Simulation summary

RPBE run on dangling bond on an As atom bonded to three Ga, near the HfO2–GaAs(110) interface, 1.2 Å into the GaAs from interface 2, the lower (110) face of GaAs against HfO2, total charge 0, reaction: As• + H2O → As-OH + H (remark: one path at one site in one model; the released atom ends up bonded, not free; an end point may not be fully relaxed; more than one step, with one saddle converged; not checked against measurements) finished: energy of the transition state with respect to the neutral dangling bond plus free H2O = 2.19 eV